Calculated properties

r2SCAN meta-GGA run on Mo (molybdenum) (Im-3m, cubic), cleavage along a (100) plane doped with Au at Mo sites, gold sheet concentration 2.52/nm², equivalent to 1 in every 4 primitive planar cells, neutral supercell, split at an interlayer distance of 1.58 Å (remark: not checked against measurements; r2SCAN probably overstates the clean faces' magnetism) finished: W_sep(with Au) − W_sep(pure) per Au atom for rigid cleavage = -2.89 eV, maximum traction under rigid separation = 36.8 GPa, relative shift of the maximum traction from the pure-crystal value = -14.3 %